hybrid DFT (HSE06) predicts that monoclinic Lu$_{2}$O$_{3}$ [No. 12] has a calculated smallest direct gap of 5.74 eV. Experiment gives Lu2O3 (cubic, Ia-3) a band gap of 5.8 eV.

hybrid DFT (HSE06) predicts that CaZn7O8 [P3m1] has a calculated E$_{g}$ of 2.82 eV.